First-principles data

Q: What does transition-state theory on optB88-vdW//r²SCAN+rVV10 give for the reaction [CHO2]* + Ru(EtCp)2 → EtCp* + [CHO2]Ru(EtCp) (Ru(EtCp)2 = bis(ethylcyclopentadienyl)ruthenium) at a full inhibitor layer of HCOOH (bound by HCOOH + OH* → CHO2* + H2O; 1.4 per nm²) on SiOCH model surface of methylated a-SiO₂ (2.8 Si-CH₃/nm², 1.4 OH/nm²) (at a gas pressure of 10 Pa, in a 1.45 nm² simulation cell) (remark: not checked against measurements; from a constrained structure, not a true saddle; one patch of a glass that a learned potential made; the slab may have a lower form; with estimated vibrations)?
A: The Arrhenius activation energy of the reaction from the adsorbed state (250 °C) is 3.19 eV, the log10 of the rate constant of the reaction from the adsorbed state in s⁻¹ (250 °C) is -17.6, the log10 of the reverse rate constant in s⁻¹ (250 °C) is 2.9 and the log10 of the reaction probability per collision (250 °C) is -28.1.

Task: estimate the r²SCAN+rVV10//rev-vdW-DF2 result for adsorbed layer of Br atoms on Si-terminated Mo₃Si(110) (periodic surface cell of 1.35 square nanometres) (remark: not checked against measurements; the surface itself rearranges; at best metastable in rev-vdW-DF2).
Answer: mean formation energy per adsorbate (11.1 per nm², against Br2(g)) -1.14 eV